{"compound": "rhombohedral LuNaTe2", "space_group": "#166", "method": "PET-OMAD-S+D3(BJ) (machine-learned potential)", "Hill shear modulus [GPa]": 19.05, "Hill Young's modulus EH [GPa]": 48.52, "C11 [GPa]": 65.64, "C12 [GPa]": 19.11, "C13 [GPa]": 23.98, "C33 [GPa]": 56.16}